Calculated properties

| compound | space group | case | method | remark | result |
|---|---|---|---|---|---|
| Ga2O3 | C2/m | slip on (100) with slip vector [001], sheared between atomic layers spaced 1.82 Å, unit-cell edges in the order b < c < a | PBEsol on r2SCAN geometries | not checked against measurements | unstable stacking-fault energy, relaxed only along the normal 1433 mJ/m² |
| TiCl4 on the GaN(0001) surface with three F atoms per four top-layer Ga | - | molecularly adsorbed at 0.95 per nm² | r2SCAN+rVV10 | partly dissociated, with a bond stretched by over 18%; the slab has an unscreened polarization field; a bond of the surface opens | net charge of the adsorbed species by Bader partitioning 0.30 e; E_vac(after adsorption) − E_vac(before adsorption) 0.06 eV |
| amorphous In-Ga-Zn-O (In:Ga:Zn = 3:1:1) | - | O atom (neighbours In at 2.09 Å (which has 5 O), In at 2.12 Å (5 O), In at 2.12 Å (5 O); 2.35 Å from the defect) at an O vacancy (charge 0; the missing O was bonded to 3 In and 1 Ga; nearest metals In at 1.7 Å, Ga at 1.7 Å, In at 2.6 Å, In at 2.8 Å and In at 3.5 Å) | r²SCAN | such values missed their lab check; a learned potential made the glass | ¹⁷O quadrupolar coupling constant C_Q 4.73 MHz; quadrupole asymmetry parameter η 0.55 |
| single Rh atom on freestanding 1T-HfSe2 monolayer with one Se vacancy in the top Se layer | - | - | rev-vdW-DF2 on r2SCAN+rVV10 geometries | the same calculation in r2SCAN+rVV10 missed its lab check | E_b at the lowest-energy site, relative to the free atom (positive = bound) 5.94 eV; energy of the most strongly bound site measured from the adatom state on the pristine sheet -1.26 eV |
| V_O defect in the interface region of a-Al2O3 on a-In3GaZn2O8 | - | 5.1 Å into the amorphous Al2O3 from interface 2, total charge +1, reaction: H in the O vacancy → the vacancy + H on a nearby anion | HISS + transition-state theory with a kT/h prefactor | one path at one site in one model; not checked against measurements | log10 of the zero-point-energy-corrected forward reaction frequency in Hz (s⁻¹) at 125 °C -17.7; log10 of the zero-point-energy-corrected forward reaction frequency in Hz (s⁻¹) at 400 °C -5.0; log10 of the ZPE-corrected reverse rate constant in s⁻¹ at 125 °C 4.3; log10 of the ZPE-corrected reverse rate constant in s⁻¹ at 400 °C 8.0 |
| bare α-Al2O3(0001) | - | reaction NH3 → NH2* + H* (dissociative adsorption), 1.37 nm² cell | r2SCAN+rVV10 | not checked against measurements | adsorption energy before reaction (negative if bound) -1.82 eV; energy of the product relative to the separated reactants -0.97 eV; reaction energy ΔE, separated reactants → product, at the most favorable site found -1.18 eV |
| the reactant complex of the gas-phase reaction Si(CH3)2(N(CH3)2)2 + Si(OH)(OSiH3)3 → Si(CH3)2(N(CH3)2)(OSi(OSiH3)3) + HN(CH3)2 | - | singlet; second reactant: a molecular model of a lone silanol; surface modeled: silica | PW6B95-D3(BJ)//ωB97X-D3(BJ) | not checked against measurements | H − H(separated reactants) at 298 K -49.2 kJ/mol |
| an isolated pair of neutral Rh and Ir atoms | - | lowest electronic state found, relative to the separate atoms | scalar-relativistic Hartree-Fock | not checked against measurements; lacks spin-orbit coupling, which matters here | interaction energy at a separation of 1.1 Å 150.9 eV; interaction energy at a separation of 1.2 Å 92.83 eV; interaction energy at a separation of 1.3 Å 57.81 eV; interaction energy at a separation of 1.4 Å 36.70 eV; interaction energy at a separation of 1.5 Å 23.29 eV; interaction energy at a separation of 1.6 Å 15.18 eV |
| HCOOH* → HCOO* + H* on Mo(110) precovered with 8.9 Cl/nm² | - | slab cell with a surface area of 1.12 nm² | harmonic transition-state theory on optB88-vdW//rev-vdW-DF2 | the same calculation in rev-vdW-DF2 missed its lab check on clean surfaces' barriers; the layer rearranges into a higher form than its reference, and a lower one may exist | base-10 logarithm of the forward reaction rate constant in s⁻¹ at 200 °C 6.0; base-10 logarithm of the forward reaction rate constant in s⁻¹ at 300 °C 6.8; base-10 logarithm of the forward reaction rate constant in s⁻¹ at 400 °C 7.4; log10 of the backward rate constant in site⁻¹ s⁻¹ at 300 °C and unit coverages 6.8 |
| first intermediate in the aqueous cleavage of the Si-O bond of Si(OH)2F-OH by HF | - | 3 further explicit waters, etchant at 1 mol/L, associative path; at this point: adduct | ωB97M-V/SMD//B3LYP-D4 | - | Si–O(leaving group) Wiberg bond index 0.67; intrinsic atomic orbital (IAO) charge on the Si center 1.96 e; leaving-oxygen IAO charge -0.89 e |
| an adlayer of hfac on Ru(0001) | - | 1.59 nm² cell, hfac: hexafluoroacetylacetonate | rev-vdW-DF2 | a forced packing, past saturation | work function at an adsorbate density of 3.8 nm⁻² 6.17 eV; adsorbate Bader charge, averaged over the adlayer, at 3.8 adsorbates/nm² -0.77 e; work function at an adsorbate density of 4.4 nm⁻² 6.84 eV; adsorbate Bader charge, averaged over the adlayer, at 4.4 adsorbates/nm² -0.65 e |
| gas-phase reaction Al(iPr-amd)(CH3)2 → Al(iPr-amd) + C2H6 | - | iPr-amd: N,N'-diisopropylacetamidinate | r2SCAN-D4//PBE0-D3(BJ) | not checked against measurements | reaction enthalpy Δ_rH at T = 298 K 207.4 kJ/mol |
| the gas-phase reaction Si(CH3)3(OH) → Si(CH3)2(OH) + CH3 | - | - | r2SCAN-D4//PBE0-D3(BJ) | not checked against measurements | reaction enthalpy Δ_rH at T = 298 K 360.0 kJ/mol |
| 180° ferroelectric domain wall parallel to (100) in the polar orthorhombic (Pca2_1) phase of HfO2 | - | under -1% biaxial strain in the plane perpendicular to the polar axis, tetragonal pattern retained, polar layers displaced by ½ unit cell | r2SCAN+rVV10 | not checked against measurements | DW energy 543.8 mJ/m²; barrier for the whole wall to move one step, with oxygen staying in its cation tetrahedron 13.5 mJ/m²; polarisation change across the wall, with oxygen remaining in its cation tetrahedron 114.3 μC cm⁻²; expansion normal to the domain wall 10 pm |
| amorphous ternary oxide containing indium and gallium in a mole ratio of 2 to 1 | - | O atom (bonded to 1 In and 2 Ga; to 2 In and 2 Ga without the defect; 3.91 Å from the defect) at interstitial H (charge -1; as H on metal; nearest metals In at 1.9 Å, In at 1.9 Å, Ga at 2.5 Å, Ga at 2.6 Å and In at 3.2 Å) | LAK on r2SCAN geometries | such values missed their lab check; a learned potential made the glass; usually not the lowest form at this charge; includes a lasting rearrangement of the glass | ¹⁷O quadrupolar coupling constant C_Q 3.55 MHz |
| HBr-covered AlN(10-10) (1.1 HBr/nm², initially bare) | - | 0.93 nm² slab cell | r2SCAN+rVV10 | from a provisional projection | mean ICOHP of the intact Al–N back bonds before modification, for surface Al bonded to 1 Br of the added atoms -6.41 eV; mean ICOHP of the intact Al–N back bonds after modification, for surface Al bonded to 1 added Br -5.30 eV |
| amorphous SiO2 with 4.1 F atoms/nm² | - | surface Si atom (bonded to 3 O, and to O of the adsorbate; 3.3 Å below the adsorbate-free surface's top heavy atom) beside reacted acetone (inserted into a surface Si-O bond), surface coverage 0.69 nm⁻² | r2SCAN on r2SCAN+rVV10 geometries | one small patch, and a learned potential made the glass; the surface is metastable, as it has a lower form; other products may be lower | Bader effective charge of silicon in the ground state 3.23 e; final-state partial charge on Si from Bader analysis, including the charge of the core hole 3.49 e |
| the reaction Al(N(CH3)2)(C2H5)* → Al(C2H5)* + N(CH3)2* on Al-terminated γ-TiAl(110) | - | - | RPBE//rev-vdW-DF2 | - | activation energy (E_a) relative to the adsorbed reactant state 0.62 eV |
| reaction Ta(HN(CH3)2)(N(CH3)2)4N* → Ta(N(CH3)2)4N* + HN(CH3)2* on N-terminated ε-TaN(10-11) | - | - | harmonic transition-state theory on RPBE//rev-vdW-DF2 | - | base-10 logarithm of the forward reaction rate constant in s⁻¹ at 200 °C 8.2; base-10 logarithm of the forward reaction rate constant in s⁻¹ at 300 °C 8.9; base-10 logarithm of the forward reaction rate constant in s⁻¹ at 400 °C 9.4; log10 of the backward rate constant in site⁻¹ s⁻¹ at 300 °C and unit coverages -14.4 |
| W_3 on O-terminated TiN(111), O filling every site of the next N layer | - | most stable 3D or vertical isomer | r2SCAN+rVV10 | an idealized termination | minimum W–W distance within the cluster 2.19 angstrom; distance to the nearest surface O atom 1.99 angstrom; sum of the Bader charges of the cluster atoms 1.79 e; total Hirshfeld spin moment of the cluster 0.2 Bohr magnetons; cluster–support adhesion energy, E_adh (gas-phase cluster fixed in the adsorbed geometry as reference, positive for binding) 5.36 eV |
| Mg-Hf co-doped wurtzite AlN with 16.7% Mg and 16.7% Hf on the cation sites | - | (0001) film, biaxial strain ε = -3%, one Al32Mg8Hf8N48 quasirandom cell, no domain walls | PBEsol | not checked against measurements | e33 1.53 C m⁻²; e31 -0.77 C m⁻²; e15 -0.55 C m⁻²; e31,f -1.41 C m⁻² |
| gaseous OsMe2 | - | name: dimethylosmium | r2SCAN-D4//ωB97X-D3(BJ) | not checked against measurements | ionisation energy (vertical) 7.41 eV; adiabatic ionisation energy 7.40 eV; EA_vert 0.70 eV; electron affinity (adiabatic) 0.86 eV; anion vertical detachment energy 1.97 eV |
| decomposition of adsorbed acetylacetonate to CH3C(O)CHC(CH2)O* and H* over Cu(111) | - | acac: acetylacetonate | harmonic transition-state theory on RPBE//rev-vdW-DF2 | - | base-10 logarithm of the forward reaction rate constant in s⁻¹ at 200 °C -2.9; base-10 logarithm of the forward reaction rate constant in s⁻¹ at 300 °C -0.4; base-10 logarithm of the forward reaction rate constant in s⁻¹ at 400 °C 1.5; log10 of the backward rate constant in site⁻¹ s⁻¹ at 300 °C and unit coverages 8.2 |
| a shorted capacitor of polar (Pca21) Hf0.5Zr0.5O2 (111) between Ru(0001) electrodes | - | 6 cation planes thick, ordered alloy, hcp Ru strained to fit the film, abrupt single-domain model, polarization counted from cubic fluorite, polarized from bottom to top, with one added O atom just above cation plane 1 from the bottom (by its place in the cubic fluorite), one per 45 Å², neutral cell | r2SCAN+rVV10 | not checked against measurements; the defect is spread over several sites | distance from the added O to the nearest Zr (after relaxation) 2.03 Å; distance from the added O to the nearest O (after relaxation) 2.46 Å; distance from the added O to the nearest Hf (after relaxation) 2.15 Å |
| the gas-phase dissociation MgCl(NHMe)⁺ → Mg(NHMe)⁺ + Cl | - | - | ωB97M-V//ωB97X-D3(BJ) | not checked against measurements | energy change on dissociation at 0 K 3.76 eV |
| SiGe (F-43m) with 6.25% of the Si atoms replaced by Sb (1.5×10²¹ cm⁻³) | - | ordered alloy, neutral dopants in a periodic supercell, undoped r2SCAN lattice parameters, without SOC | LAK on r2SCAN geometries | not checked against measurements; the sampled k-points may miss some valleys | electron Fermi energy (E_F − E_c) with the donors replaced by host atoms and their electrons compensated by jellium 0.348 eV |
| Si-site Al at the coincidence heterointerface of CoSi2(111) (Si termination) with TaN(0001) (WC prototype, Ta termination) | - | A = 0.86 nm² per solute, coincidence lattice of 7:12 surface meshes, azimuthal rotation 10.9°, TaN strained by -2.2% and -2.2% | PBEsol | the same calculation in r2SCAN missed its lab check; an idealized interface, with no sites tried inside the TaN; the conductor would break within itself first | Rice-Wang ΔW_sep per solute, solute retained on the cleaved CoSi2 surface (< 0 embrittling) 0.32 eV |
| ordered Sc0.125Al0.875N | Cm | tantalum-on-aluminum substitution, ordered alloy, Wyckoff position 2a, coordinated by 4 N at an average distance of 1.91 Å | HSE06 | - | most positive stable charge state 2 e |
| AuAl2 | Fm-3m | one N atom captured by the Al monovacancy, N with 4 Al neighbors, one Au vacates its site to form the antisite Au_Al | r²SCAN | - | q_Bader(N) -2.38 e; N Bader volume 18.1 Å³ |
| amorphous ternary oxide containing indium and gallium in a mole ratio of 1 to 2 | - | O atom (neighbours Ga at 1.83 Å (which has 4 O), Ga at 1.89 Å (4 O), Ga at 1.97 Å (5 O); 2.29 Å from the defect) at an O vacancy holding one H (charge +1; as H on metal; the missing O was bonded to 4 Ga; nearest metals Ga at 1.8 Å, Ga at 2.0 Å, Ga at 2.2 Å, Ga at 2.2 Å and Ga at 3.3 Å) | r2SCAN ΔSCF | not checked against measurements; a learned potential made the glass; without the cell's charged background, about 0.2 eV higher per unit of positive charge | O 1s BE shift vs. mean O BE of the defect-free film 0.53 eV |
| fully strained (unrelaxed in-plane) epitaxial Pd layer on Pt(111) | - | - | RPBE | the same calculation in r2SCAN+rVV10 missed its lab check on wetting | first-layer binding energy per atom with respect to isolated gas-phase atoms (positive if bound) 3.17 eV; energy per atom to bury the first monolayer beneath the top substrate layer -0.04 eV |
| free pair of neutral oxygen and strontium atoms | - | lowest-energy electronic solution found, interaction potential in units of the bare nucleus–nucleus Coulomb energy | scalar-relativistic r2SCAN | not checked against measurements | screening function χ at an internuclear separation of 1 Å 0.00958; screening function χ at an internuclear separation of 1.1 Å 0.00593; screening function χ at an internuclear separation of 1.2 Å 0.00348; screening function χ at an internuclear separation of 1.3 Å 0.00177; screening function χ at an internuclear separation of 1.4 Å 0.000513; screening function χ at an internuclear separation of 1.5 Å -0.000426 |